Computed values

r2SCAN meta-GGA run on Sr₂IrAgN (P4/mmm) (remark: metallic, and in good metals electrons carry most of the heat) finished: bulk over shear modulus = 1.91, longitudinal sound speed = 4.17 km/s, transverse sound speed = 2.31 km/s, mean sound speed = 2.58 km/s, Debye temperature = 272 K, minimum lattice thermal conductivity = 0.62 W/(m K)